Computed values

compound; space group; theory; result
SrNp2F11; Ibam; r2SCAN; "NN Np–F separation 2.11 angstrom; NN Sr–F separation 2.51 angstrom"
LaCo6Ga6; Immm; r2SCAN; "N_5d(E_F) of La in states/(eV·La atom) 0.40; N_4f(E_F) of La in states/(eV·La atom) 0.065; N_3d(E_F) of Co in states/(eV·Co atom) 0.55; N_4s(E_F) of Ga in states/(eV·Ga atom) 0.023; N_4p(E_F) of Ga in states/(eV·Ga atom) 0.22"
tetragonal magnesium ruthenium aluminum boride Mg₂Ru₅AlB₂; P4/mbm, tetragonal; r2SCAN; "N_4d(E_F) of Ru in states/(eV·Ru atom) 1.19; N_3p(E_F) of Al in states/(eV·Al atom) 0.24; N_2p(E_F) of B in states/(eV·B atom) 0.16"
monoclinic KPdCmO₃; C2/m, monoclinic; r2SCAN; maximum integrated spin magnetization within an atomic sphere 6.35 μ_B